Computed values

[r²SCAN+D3(BJ)] Nb2MoTe6 in C2/m, +1% isotropic strain within the (100) plane: longest distance from Nb to its first shell of neighbours = 3.241 Å, strain normal to the (100) plane = -0.739 %
[PBEsol] UPt in Cmcm, (001) plane strained biaxially by +3.6%, remaining dimensions unchanged (remark: doubtful: a label or description may not fit the structure that was computed): mean distance to the nearest neighbour = 2.705 Å, shortest distance from U to its first shell of neighbours = 2.705 Å, longest distance from U to its first shell of neighbours = 3.079 Å